* second intermediate in the aqueous cleavage of the Ge-O bond of GeF3-OSi(OH)3 (a cluster model of a silicate of Ge) by HCl, 3 further explicit waters, etchant at 1 mol/L, its parts already together, associative path; at this point: adduct: ωB97M-V/SMD//B3LYP-D4 Wiberg index of the scissile Ge–O bond to the leaving group 0.60, IAO partial charge of the central Ge 1.68 e, IAO charge on the leaving O -1.00 e, Wiberg bond index (WBI) for the new Ge-Cl bond 0.70
* third intermediate in the aqueous cleavage of the Ge-O bond of Ge(OH)F2-OSiH3 (a cluster model of SiGe's oxide) by F⁻, 3 further explicit waters, etchant at 1 mol/L, associative path; at this point: adduct: ωB97M-V/SMD//B3LYP-D4 Wiberg index of the scissile Ge–O bond to the leaving group 0.48, IAO partial charge of the central Ge 1.77 e, IAO charge on the leaving O -0.94 e